First-principles data

ordered Mo₂Se₀.₇₅Te₀.₂₅ [#156] was studied in PBE, where its DOS near EF (about ±0.4 eV) equals 0.748 states/eV per atom.